Calculated properties

crystal  space group  system  functional  remark  result
α-cristobalite SiO2(101) with a single-silanol density of 4.9 nm⁻²  -  band of the O-H stretch of weakly hydrogen-bonded OH bonded to Si (one mode per cell) at the reacting site before the step O-H* + GaMe3 → O-GaMe2* + CH4, 1.6 nm² supercell  r2SCAN+rVV10  -  average length of the stretching bonds 0.968 Å; Cartesian interatomic force constant along the bond 47.1 eV/Å²; H···O hydrogen-bond length 2.30 Å
O-site vacancy in an amorphous InGaZnO4 model cooled at 3 K/ps  -  168-atom cell, configuration 5  r2SCAN meta-GGA  a learned potential made the glass; not checked against measurements  E_mean over all locally relaxed O sites − E_min (lowest found), charge state +2 1.76 eV; std. dev. of the energy over all O sites, charge +2, locally relaxed structures 0.84 eV
gaseous CrO2(OH)⁻  -  triplet, anion of: hydroxodioxochromium  r2SCAN-D4//ωB97X-D3(BJ)  the singlet is spin-contaminated, so the true gap may differ much  E_el(S = 0) − E_el(S = 1) 0.14 eV
an isolated pair of neutral Ti and Xe atoms  -  lowest electronic state found, relative to the separate atoms  scalar-relativistic CCSD(T)  not checked against measurements  E_int at R = 2.8 Å 0.577 eV; E_int at R = 3 Å 0.376 eV
the gas-phase dissociation SiH3(Me-amd) → SiH3 + Me-amd  -  Me-amd: N,N'-dimethylacetamidinato  r2SCAN-D4//ωB97X-D3(BJ)  not checked against measurements  dissociation energy at 0 K 3.55 eV
Au  Fm-3m  in tension along [111], other stresses relaxed  r2SCAN meta-GGA  -  smallest Christoffel matrix eigenvalue ρv² over all directions at 5% tensile strain -1.1 GPa
an isolated pair of neutral Cr and Rh atoms  -  lowest electronic state found, head-on collision, by centre-of-mass energy  scalar-relativistic Hartree-Fock  not checked against measurements  minimum interatomic separation R_min in a collision at 3000 eV 0.4161 Å
nitrogen-on-oxygen substitutional defect in amorphous indium-gallium-zinc oxide (In:Ga:Zn molar ratio of 2:1:1)  -  former O site (originally Ga/Ga/Zn/In neighbors at 1.86/1.88/2.10/2.14 Å), E_F at CB edge, vs. 1/2 N2 and 1/2 O2  HSE06 (relaxed in HSE06)  a learned potential made the glass; not checked against measurements, and a related check on crystals missed; one site in one model  energy of formation for charge state +1 5.49 eV; energy of formation for charge state 0 5.00 eV; energy of formation for charge state -1 3.56 eV
pair of neutral Nb and Xe atoms in vacuum  -  lowest electronic state identified  scalar-relativistic r2SCAN  -  energy of the highest occupied orbital at an internuclear distance of 0.8 Å -2.92 eV; energy of the highest occupied orbital at an internuclear distance of 0.9 Å -3.81 eV; energy of the highest occupied orbital at an internuclear distance of 1 Å -4.17 eV; energy of the highest occupied orbital at an internuclear distance of 1.1 Å -4.28 eV; energy of the highest occupied orbital at an internuclear distance of 1.2 Å -3.89 eV; energy of the highest occupied orbital at an internuclear distance of 1.3 Å -4.10 eV
the reaction SiClN(CH3)2* → N(CH3)2* + SiCl* on Si-terminated MnP-type RhSi(011) (axes b < a < c)  -  -  harmonic transition-state theory on r2SCAN+rVV10//rev-vdW-DF2  the same calculation in rev-vdW-DF2 missed its lab check on barriers  log10(k_f/s⁻¹) at 200 °C 7.0; log10(k_f/s⁻¹) at 300 °C 8.2; log10(k_f/s⁻¹) at 400 °C 9.0
outward S diffusion step at the NiSi(111) surface terminated by Ni and Si  -  axes b < a < c, 1.3 S atoms/nm², from its most stable site up to 2.15 Å deep to that on the surface  rev-vdW-DF2  not checked against measurements; a whole plane shifted sideways, so it may depend on the slab's size; metastable, as a structure with a displaced host atom lies over 1 eV lower; the saddle leads to a state with a displaced host atom  overall activation energy (no ZPE) 0.00 eV
gaseous TiI2  -  name: titanium diiodide  CCSD(T)//ωB97X-D3(BJ)  not checked against measurements; a ground state's spin is unsure  adiabatic electron affinity (EA_a) 1.53 eV
an extra Al atom in amorphous SiO2 of ordinary density, built by bond switching  -  charge 0, mean over cells' lowest sites  r2SCAN meta-GGA  this method missed its lab check; the glass is a bond-switching model  d_NN of Al 1.71 Å
Cl⁺ elimination from LaCl3(OH2)⁺ in vacuum to yield LaCl2(OH2)  -  -  ωB97M-V//ωB97X-D3(BJ)  not checked against measurements  dissociation energy at 0 K 8.80 eV
cubic InP  F-43m, #216  slip by 1/2[1-10] on the (111) plane, shuffle-set slip, in-plane biaxial strain of +2% (positive = tensile)  r2SCAN meta-GGA  not checked against measurements  γ_us (normal and lateral relaxation) 950 mJ/m²; normalized displacement at the GSFE curve maximum, with sideways relaxation also allowed 0.5
Al-terminated θ-CuAl2(110) under a thin melt-quenched Si3N4 layer  -  layer of 47 atoms per nm², mean of 2 samples, cut with its top layer 1.35 Å above the next (Al) layer, termination variant 1, 163 Å² surface cell  LAK + Boltzmann transport  the same calculation in r2SCAN missed its lab check on pure metals; a learned potential made the layer  1 − p, with p the Fuchs specularity parameter (0 for specular reflection) 0.753; current-direction-averaged slope of film resistivity versus inverse thickness per surface, thick-film limit 10.12 μΩ cm nm; surface-scattering contribution to the resistivity–thickness product per surface, thick-film limit, current along [001] 9.46 μΩ cm nm; surface-scattering contribution to the resistivity–thickness product per surface, thick-film limit, current along [1-10] 10.78 μΩ cm nm